Calculated properties

- a-ZrSiO4, one Ar atom, at one cell's lowest site, centred 2.8 Å from the nearest atom of the undisturbed glass, closest contact Ar to O 2.91 Å, at rest: r²SCAN+rVV10 (remark: a learned potential made the glass) highest harmonic eigenfrequency of the guest with the glass immobilised 140 1/cm, harmonic vibrational frequency of the guest's 2nd highest mode with the glass atoms frozen 90 1/cm, ω_harm of the guest (3rd highest mode, fixed host) 50 1/cm
- gaseous Te(OH)(OEt), name: ethoxo(hydroxo)tellurium: G0W0@ωB97X-D3(BJ)//ωB97X-D3(BJ) (remark: not checked against measurements) IE of occupied level 8, numbered from the top with degenerate levels merged 14.4 eV, IE of occupied level 9, numbered from the top with degenerate levels merged 15.3 eV, IE of occupied level 10, numbered from the top with degenerate levels merged 16.2 eV, IE of occupied level 11, numbered from the top with degenerate levels merged 16.7 eV, IE of occupied level 12, numbered from the top with degenerate levels merged 19.6 eV, IE of occupied level 13, numbered from the top with degenerate levels merged 20.9 eV
- Cl-doped 2H-MoSe2 (P63/mmc) with 1% of Se sites substituted (3.2×10²⁰ cm⁻³), bulk layered crystal, periodic array of neutral dopants, at the undoped r2SCAN+rVV10 lattice, site symmetry 3m, no spin-orbit coupling: LAK on r²SCAN+rVV10 geometries (remark: not checked against measurements; another form is close in energy, and other methods may prefer it; its carriers are neither clearly free nor bound) shift of the valence band maximum on doping, referenced to the host atomic cores -0.012 eV, remaining spectral weight at the top of the valence band 99 %, fraction of the valence band edge state on chlorine 0.1 %, difference in valence band edge energy between spin channels (minority minus majority) 0.017 eV, change in CBM energy due to doping, with the host atom cores as reference -0.028 eV, band-unfolding weight of the CBM state 85 %
- TiB2 (space group P6/mmm), Sn diffusion by exchange with a vacancy, on Ti's site, paired with a vacancy of Ti: PBEsol on r²SCAN geometries (remark: the same calculation in r2SCAN missed its lab check; may not be converged with the cell's size; an upper bound) Ea for diffusion at constant cv 5.34 eV